Calculations on an O atom (bonded to 1 In, 1 Ga and 1 Zn; 2.82 Å from the defect) at an O vacancy holding one H (charge +1; as H on metal; the missing O was bonded to 2 In, 1 Ga and 1 Zn; nearest metals Ga at 2.0 Å, In at 2.0 Å, In at 2.5 Å, Zn at 2.8 Å and Zn at 3.5 Å) in low-density amorphous structure of InGaZnO₄ at 4.75 grams per cubic centimetre with r2SCAN meta-GGA (remark: such values missed their lab check; a learned potential made the glass) yield a C_Q (e²qQ/h) of ¹⁷O of 5.49 MHz and an asymmetry parameter η of the electric field gradient tensor of 0.12.